Simulation summary

bixbyite In2O3, S incorporated on the O sublattice (S_O), charge +3, spin 1/2, about C1 symmetry, nucleus: In with 4 O at 2.04 to 2.11 Å and 1 S at 2.51 Å, 2.51 Å from the atom with the most spin by DD-PBE0 on HSE06 geometries (remark: this charge is never the stable one; the isotropic part lacks core polarization) -> indium-115 isotropic HFC constant -96.9 MHz, anisotropic ¹¹⁵In hyperfine interaction constant b (A∥ = a + 2b) 14.7 MHz
InGaZnO4 in P2/m, vacancy–H defect pair (V_Ga–H_i), Ga and Zn ordered in rows, charge -1, spin 1/2, about C1 symmetry, nucleus: In with 6 O at 2.12 to 2.26 Å, 4.76 Å from the atom with the most spin by PBEsol on HSE06 geometries (remark: this charge is never the stable one; the isotropic part lacks core polarization) -> indium-115 isotropic HFC constant -16.9 MHz, anisotropic ¹¹⁵In hyperfine interaction constant b (A∥ = a + 2b) 0.52 MHz